- a-Ge$_{0.31}$As$_{0.27}$Te$_{0.126}$Se$_{0.294}$: r2SCAN+D3 (remark: a learned potential made the glass) per-atom formation energy -0.0193 eV/atom
- amorphous Ge31Si20Se32.8Te16.2: r2SCAN+D3 (remark: a learned potential made the glass) per-atom formation energy -0.0796 eV/atom
- amorphous Ge25Te41.2Se33.8: r2SCAN+D3 (remark: a learned potential made the glass) per-atom formation energy -0.0468 eV/atom
- amorphous As24Sb15Ge11.5Te37.1Se12.4: r2SCAN+D3 (remark: a learned potential made the glass) per-atom formation energy 0.0227 eV/atom
- amorphous As24Ga6Ge6Se64: r2SCAN+D3 (remark: a learned potential made the glass) per-atom formation energy -0.142 eV/atom
- a-Si$_{0.7}$Ta$_{0.3}$O$_{2.15}$: r2SCAN meta-GGA (remark: a learned potential made the glass) per-atom formation energy -2.921 eV/atom